Computed values

Crystal  Case  Theory  Remark  Log10 of the uptake rate on TiN(100) over that on SiO2 (150 °C)  Log10 of the uptake rate on TiN(100) over that on SiO2 (250 °C)  Log10 of the uptake rate on TiN(100) over that on SiO2 (350 °C)
bare TiN(100) versus amorphous SiO2 with 4.1 OH per nm²  initial uptake of ZrCl4 with no inhibitor, at 10 Pa precursor  transition-state theory on optB88-vdW//r²SCAN+rVV10 (no better than guessing on published processes)  r2SCAN+rVV10 missed its lab check on sticking probabilities; first steps on ideal surfaces, not a film's selectivity; one patch of a glass that a learned potential made; the slab has a lower form; this approach missed its lab check on selectivity; uptake on TiN(100) may be too high  0.0  0.0  0.1